Calculated properties

Y2BaSi2O7F2 (space group No. 2), (001) face, top layer Y, then F | r²SCAN | Δz of surface Y (positive away from the slab center) -0.22 Å
ZrLa2S5 (space group No. 62), (100) face, top layer S, then S and 2 La | r²SCAN | Δz of surface S (positive away from the slab center) 0.06 Å